First-principles data

Within transition-state theory on rev-vdW-DF2//r2SCAN+rVV10, the reaction O-H* + MoCp2H2 → O-MoH(C5H5)2* + H2 (MoCp2H2 = bis(cyclopentadienyl)dihydridomolybdenum) at a full inhibitor layer of (dimethylamino)trimethylsilane (bound by SiMe3(NMe2) + H* → SiC3H9* + C2H7N; 2.8 per nm²), less one molecule per cell, on amorphous SiO2 with 4.1 OH per nm² (1.45 nm² cell, gas at 10 Pa) (remark: not checked against measurements; a spectator ligand has slipped on or left its metal; one patch of a glass that a learned potential made; the slab has a lower form; with estimated vibrations) is found to have a log10(net TOF / s⁻¹) at 150 °C, without competing reactions of -22.2, a log10(net TOF / s⁻¹) at 250 °C, without competing reactions of -18.1 and a log10(net TOF / s⁻¹) at 350 °C, without competing reactions of -15.2.